DFT results

Q: What does r²SCAN give for orthorhombic K2CuCl3 (potassium trichlorocuprate(I)) (Pnma)?
A: The bulk modulus B0 is 23 GPa.

Task: estimate the r²SCAN result for the H interstitial in monoclinic Ta2Zr2C3 (C2/m).
Answer: single-atom hydrogen binding energy in the host 0.43 eV, volume occupied by a single inserted H atom 0.7 Å³ and difference in total cell magnetic moment (with minus without one interstitial H atom) 0.00 μB